DFT results

Al₂La₄Zn (No. 166)
functional: r²SCAN
atomic volume: 30 Å³/atom